Calculated properties

trigonal MoWCr2N4 [P-3m1], ordered, space group P3m1, 18% unlike pairs
functional: GGA-PBE
ρ_calc: 9.964 g/cc
⟨dNN⟩: 2.075 angstrom

HfZrS2Se2 [C2], C2 order with 50% unlike pairs
functional: r²SCAN
ρ_calc: 4.221 g/cc
⟨dNN⟩: 2.440 angstrom
lattice parameter a: 8.454 angstrom
lattice constant b: 10.81 angstrom
lattice parameter c: 8.465 angstrom
lattice angle β of the conventional cell: 90.08 °

orthorhombic TiBaTe2H2 [Pmm2]
functional: GGA-PBE
ρ_calc: 6.039 g/cc
⟨dNN⟩: 2.352 angstrom
lattice parameter a: 3.836 angstrom
lattice constant b: 4.192 angstrom
lattice parameter c: 7.565 angstrom
mean distance between the Te site and its first-shell neighbors: 2.977 angstrom

Ta4RuS8 [P-3m1]
functional: PBE+D3(BJ)
ρ_calc: 7.974 g/cc
⟨dNN⟩: 2.448 angstrom
lattice parameter a: 3.324 angstrom
lattice parameter c: 23.54 angstrom
average of the 6 shortest interatomic distances from the Ru site: 2.378 angstrom

cubic NbNaO3 [Pm-3m]
functional: DFT-LDA
ρ_calc: 4.537 g/cc
⟨dNN⟩: 2.119 angstrom
lattice parameter a: 3.915 angstrom
average of the 6 shortest interatomic distances from the Nb site: 1.957 angstrom
expt.: a = 3.9 Å (perovskite, cubic perovskite cell); NbNaO3 (lueshite, Pbcm): density = 4.44 g/cm³

rhombohedral GaSc3O6 [R-3]
functional: DFT-LDA
ρ_calc: 4.616 g/cc
⟨dNN⟩: 1.994 angstrom
lattice parameter a: 5.202 angstrom
lattice parameter c: 27.69 angstrom

Li3SbNi2O6 [C2/c]
functional: GGA-PBE
ρ_calc: 4.997 g/cc
⟨dNN⟩: 2.008 angstrom
lattice parameter a: 9.979 angstrom
lattice constant b: 9.077 angstrom
lattice parameter c: 5.264 angstrom
lattice angle β of the conventional cell: 97.11 °

SrSnO3 [R-3]
functional: GGA-PBEsol
ρ_calc: 5.748 g/cc
⟨dNN⟩: 2.145 angstrom
lattice parameter a: 5.620 angstrom
lattice parameter c: 16.12 angstrom
average of the 6 shortest interatomic distances from the Sr site: 2.520 angstrom
expt.: SrSnO3 (orthorhombic, Pnma): density = 6.56 g/cm³ (powder, X-ray density)